At the HSE06+D3 level, Li2CaO2 (P-3m1) shows a calculated lowest direct bandgap of 7.11 eV, a ρ_calc of 2.89 g cm⁻³ and a decomposition energy (negative if stable) of 35 meV/atom.